Computed values

Zn (0001) [P6$_{3}$/mmc]/GaN (10-10) [P6$_{3}$mc] was studied in r2SCAN+rVV10 (remark: this method failed a lab check: work of separation), where its ideal work of separation (W$_{sep}$) equals 1.32 J/m^2.
Within r2SCAN+rVV10, ZnO$_{2}$H$_{2}$ (001) [P2$_{1}$2$_{1}$2$_{1}$]/ScNbO$_{4}$ (010) [P2/c] is found to have an ideal work of separation (W$_{sep}$) of 1.47 J/m^2, a shortest interfacial contact distance of 1.99 angstrom and an interface dipole barrier of 0.60 eV.
CaZn$_{2}$P$_{2}$ (10-11) [P-3m1] contacted by PtCoO$_{2}$ (0001) [R-3m] was studied in r2SCAN+rVV10 with HSE06 band edges (remark: this method failed a lab check: a barrier's change between two metals on one substrate), where its n-type Schottky barrier height equals 0.59 eV and its p-type Schottky barrier height equals 0.90 eV.
InGaZnO$_{4}$ (11-20) [R3m] contacted by NbN (100) [Fm-3m] was studied in r2SCAN+rVV10 with HSE06 band edges (remark: this method failed a lab check: a barrier's change between two metals on one substrate), where its n-type Schottky barrier height equals -0.13 eV and its p-type Schottky barrier height equals 3.12 eV.
Within r2SCAN with HSE06 band edges, ZnTe (001) with a HfGe$_{2}$ overlayer (remark: this method failed a lab check: a barrier's change between two contacts on one III–V crystal; this method failed a lab check: a barrier's change between two nitrides or other such compounds on Si or Ge) is found to have an n-type Schottky barrier height of 0.90 eV and a p-type Schottky barrier height of 1.06 eV.
Within r2SCAN with HSE06 band edges, Bi3Lu on amorphous HfO2 (remark: a learned potential made the glass; doubtful) is found to have a p-type Schottky barrier height of 4.234 eV.
Within r2SCAN+rVV10, Fm-3m VN(100) on F-43m CdSe(100) (remark: this method failed a lab check: work of separation) is found to have an ideal work of separation (W$_{sep}$) of 0.53 J/m^2.
a-GaLaO$_{3}$/GaN was studied in r2SCAN with hybrid band edges (remark: a learned potential made the glass; this method failed a lab check: barrier for electrons), where its conduction band offset (GaLaO$_{3}$ relative to GaN) equals 1.244 eV.
Within a dielectric-dependent hybrid+SOC, the interface of Ba$_{x}$Sr$_{1-x}$TiO$_{3}$ (x = 0.5) with KTa$_{x}$Sb$_{1-x}$O$_{3}$ (x = 0.25), strained to Ba$_{0.5}$Sr$_{0.5}$TiO$_{3}$ (001) (remark: this method failed a lab check: barrier for electrons) is found to have a conduction band offset ΔE$_{c}$ (positive if lower in Ba$_{0.5}$Sr$_{0.5}$TiO$_{3}$) of -0.797 eV.
C (100) [Fd-3m]/Ho$_{2}$O$_{3}$ (110) [Ia-3] was studied in r2SCAN+rVV10 with HSE06 band edges (remark: 4f levels left out), where its valence band offset ΔE$_{v}$ (positive if lower in Ho$_{2}$O$_{3}$) equals 2.06 eV and its conduction band offset ΔE$_{c}$ (positive if lower in Ho$_{2}$O$_{3}$) equals 1.82 eV.
Within r2SCAN+rVV10, CdS (10-10) [P6$_{3}$mc]/As$_{2}$Te$_{3}$ (100) [C2/m] is found to have an ideal work of separation (W$_{sep}$) of 0.25 J/m^2, a shortest interfacial contact distance of 3.09 angstrom and an interface dipole barrier of 0.69 eV.
Within r2SCAN+rVV10, NiAl (110) on rock salt-type LiF (110) is found to have an equilibrium interface separation d$_{eq}$ of 2.37 angstrom.